Within LDA (VWN), bcc iron in No. 229 (+2% isotropic strain within the (110) plane) is found to have a computed Eg of 0.00 eV. In the lab, unstrained Fe (Im-3m) shows a band gap of 0 eV (a metal, no gap).
Within r²SCAN, Pt8SeS7 in No. 1 (+1.6% strain along [010], no Poisson relaxation) is found to have a computed Eg of 0.33 eV.